Simulation summary

formula  symmetry  experimental value  theory  result
Co2O(PO4)  C2/c  -  PBE0  largest local moment 3.03 μB; Js 0.00 T
Sc2Ni3Ge  No. 194  -  GGA-PBE  theoretical band gap 0.00 eV
U3B2N3  No. 65  -  r2SCAN meta-GGA  atomic volume 12.8 Å3/atom
CoICl  I212121  -  r2SCAN+U+rVV10  E_f -0.62 eV atom⁻¹
Na3PO4  P-43n  -  r2SCAN meta-GGA  atomic volume 12.8 Å3/atom
Sr2NiH5  No. 31  -  r2SCAN meta-GGA  maximum altermagnetic spin splitting 0.26 eV; mean altermagnetic spin-splitting energy ⟨ΔE⟩ 0.056 eV; energy gain of the most stable altermagnetic configuration over the lowest non-altermagnetic one 0.9 meV per magnetic atom
NaGaH4  No. 20  -  HSE06 hybrid DFT  theoretical band gap 5.81 eV
Er7Ni2Te2  No. 44  -  GGA-PBE  calculated density 9.08 g/cm³; energy relative to competing phases -11 meV per atom; DOS at EF 0.79 per eV per atom
MgNi2O3  No. 139  -  r2SCAN meta-GGA  largest local moment 1.58 μB; Js 0.00 T; FM stabilisation energy against the most favourable competing order -149 meV per magnetic atom
LiAs4O6Cl  R-3m  -  DD-r2SCANH with spin-orbit coupling  lowest direct band-to-band transition energy minus band gap in DD-r2SCANH 0.15 eV
Ca3Ru2Ga2Si4  Immm  -  r2SCAN meta-GGA  shear modulus 56 GPa; Young's modulus 139 GPa
3R-CuFeO2  -  density 5.41 g/cm³ (delafossite)  r2SCANh  theoretical lowest direct bandgap 1.70 eV; calculated density 5.56 g/cm³